Calculated properties

1. ordered Mg0.75Zn0.25Pt in I4/mmm: HLE17 DOS near E_F (about ±0.4 eV) 0.235 states/eV per atom
2. Hf2Co5B4 in Fmmm, Au substituting for Co (site 1 of 3), 1 in 15: HSE06 DOS near E_F (about ±0.4 eV) 0.211 states/eV per atom
3. Sc4GeTe3 in Cmmm, substitutional As impurity at the Ge site (As_Ge), 1 in 4: MGGAC DOS near E_F (about ±0.4 eV) 0.499 states/eV per atom
4. Sr5Ca in P-62m: LDA DOS near E_F (about ±0.4 eV) 1.563 states/eV per atom
5. Sr4Pd5Zn3 in P-6m2, substitutional Cu impurity at the Pd site (Cu_Pd) (site 2 of 4), 1 in 15: r²SCAN+rVV10 DOS near E_F (about ±0.4 eV) 0.396 states/eV per atom
6. NbIr in P4/mmm, Pd substituting for Ir, 1 in 16: AM05 DOS near E_F (about ±0.4 eV) 0.793 states/eV per atom
7. Ta2W2S7Te in P1, neutral vacant Ta site (Va_Ta) (4-fold site), 24-atom cell: rVV10 (remark: doubtful: it relaxed to a cell whose proportions differ from the given one's by over 8%) DOS near E_F (about ±0.4 eV) 0.423 states/eV per atom
8. Hf3C2Sn in P63/mmc, substitutional Al impurity at the Sn site (Al_Sn), 1 in 6: HISS DOS near E_F (about ±0.4 eV) 0.203 states/eV per atom
9. Sr2Ir4SnSb3 in P-4m2, neutral Sb-on-Ir antisite (Sb_Ir) (site 3 of 3), 30-atom cell: rev-vdW-DF2 DOS near E_F (about ±0.4 eV) 0.566 states/eV per atom
10. Cu3BiS4 in Pmn21, substitutional Mo impurity at the Bi site (Mo_Bi), 1 in 4: r2SCAN DOS near E_F (about ±0.4 eV) 0.531 states/eV per atom
11. Mg4ZrNb3N8 in R-3m: optPBE-vdW DOS near E_F (about ±0.4 eV) 0.289 states/eV per atom
12. Ta2IrAl3 in P63/mmc, neutral vacant Ir site (Va_Ir), 36-atom cell: LDA DOS near E_F (about ±0.4 eV) 0.565 states/eV per atom
13. TiSn3S6Te2 in P3m1, neutral Te self-interstitial (Te_i), 36-atom cell: r²SCAN+D3(BJ) (remark: doubtful: the cells may differ in a second way, such as a distortion that only some of them made, so their differences needn't come from the stated change) DOS near E_F (about ±0.4 eV) 0.355 states/eV per atom
14. TaGe2 in P3212: mBEEF DOS near E_F (about ±0.4 eV) 0.323 states/eV per atom
15. Hf4Ti2CN5 in P1: PBEsol DOS near E_F (about ±0.4 eV) 0.314 states/eV per atom
16. Cr3Fe2Ir4 in Immm: PBEsol (remark: not the ground state; doubtful) DOS near E_F (about ±0.4 eV) 1.143 states/eV per atom, spin polarisation in the vicinity of the Fermi level -12.09 %, Hill shear modulus 147.3 GPa, Young's modulus (Voigt–Reuss–Hill average) 359.8 GPa, maximum phonon frequency at Γ (simulation cell) 269.9 cm⁻¹, maximum site-projected spin moment 2.094 Bohr magnetons
17. Ta2W2S3Se5 in P3m1, neutral Se-on-W antisite (Se_W) (site 1 of 2), 48-atom cell: r²SCAN-L DOS near E_F (about ±0.4 eV) 0.411 states/eV per atom
18. V2Te3, substitutional Bi impurity at the Te site (Bi_Te) (site 1 of 3) in a sheet, 5.56% Bi: PBEsol DOS near E_F (about ±0.4 eV) 0.628 states/eV per atom
19. MoPtPdNi in P4mm, Fe substituting for Pt, 1 in 8: r2SCAN DOS near E_F (about ±0.4 eV) 0.837 states/eV per atom, spin polarisation in the vicinity of the Fermi level -4.92 %, total spin magnetic moment of the cell 3.791 Bohr magnetons, maximum site-projected spin moment 3.226 Bohr magnetons
20. NbReS2Te2 in Imm2, neutral vacant Te site (Va_Te) (next to 2 Nb and 1 Re), 36-atom cell: HSE06 DOS near E_F (about ±0.4 eV) 0.331 states/eV per atom
21. ZrFe2 in I41/amd, substitutional Ti impurity at the Zr site (Ti_Zr), under -1.5% of biaxial strain in the (001) plane, 1 in 8: LDA (remark: doubtful) DOS near E_F (about ±0.4 eV) 0.921 states/eV per atom, spin polarisation in the vicinity of the Fermi level -15.74 %, total spin magnetic moment of the cell 24.63 Bohr magnetons, maximum site-projected spin moment 1.855 Bohr magnetons
22. Ti8Al2CN5 in P-3m1, substitutional Ga impurity at the Al site (Ga_Al), 25% Ga: r2SCAN DOS near E_F (about ±0.4 eV) 0.330 states/eV per atom
23. Ba2Zn6In in P-3m1: HSE06 DOS near E_F (about ±0.4 eV) 0.443 states/eV per atom
24. TaW2 in P21/m: r²SCAN+rVV10 DOS near E_F (about ±0.4 eV) 0.454 states/eV per atom